Q: What does DFT (r2SCAN) give for an In atom (bonded to 5 O; 3.80 Å from the defect) at an O vacancy holding two H (charge +2; as one H on metal and a hydroxyl; the missing O was bonded to 4 In and 1 Zn; nearest metals Zn at 2.0 Å, In at 2.3 Å, In at 2.6 Å, In at 2.7 Å and In at 2.8 Å) in amorphous oxide of In and Zn in the atomic ratio 5:1 (remark: not checked against measurements; a learned potential made the glass; without the cell's charged background, about 0.2 eV higher per unit of positive charge; with the core hole its sign may differ)?
A: The initial-state In 1s binding-energy shift (relative to its element's mean in the defect-free film) is -0.11 eV and the initial-state In 1s binding-energy shift (relative to the same atom without the defect) is 0.10 eV.

Task: estimate the a collision-limit estimate on ωB97M(2)//PBE0-D3(BJ) result for the gas-phase reaction AlMe2(dmae) → AlMe2 + dmae (dmae: 2-dimethylaminoethoxo) (remark: not checked against measurements).
Answer: log10 of an upper bound on the high-pressure rate constant in s⁻¹ (200 °C) -43.2, log10 of an upper bound on the high-pressure rate constant in s⁻¹ (300 °C) -32.1 and log10 of an upper bound on the high-pressure rate constant in s⁻¹ (400 °C) -24.3

Q: What does HSE06 on r2SCAN geometries give for an O atom (bonded to 3 In and 1 Ga; 3.04 Å from the defect) at an O vacancy holding one H (charge -1; as H on metal; the missing O was bonded to 1 In, 1 Ga and 1 Zn; nearest metals In at 1.7 Å, Zn at 1.8 Å, Ga at 2.3 Å, In at 3.7 Å and In at 4.2 Å) in low-density amorphous InGaZnO4 (4.75 g/cm³) (remark: such values missed their lab check; a learned potential made the glass; metals trap two of the electrons, and in HSE06 such forms are almost never as stable as charge +1)?
A: The quadrupole coupling C_Q of ¹⁷O is -2.81 MHz.

Q: What does r2SCAN+rVV10 give for tricarbonyl(2,3-dimethylbutadiene)ruthenium adsorbed on a full inhibitor layer of acetylacetone (enol) (bound by Hacac → C5H7O2* + ½ H2; 2.7 per nm²), less one molecule per cell, on bare Cu(111) (1.48 nm² cell) (remark: the inhibitors move aside, over an unknown barrier)?
A: The shortest distance from the molecule's H to the surface's Cu is 2.62 Å, the height of the precursor's Ru above the undisturbed layer's top heavy atom is 1.4 Å and the net Bader charge of the adsorbed molecule is -0.08 e.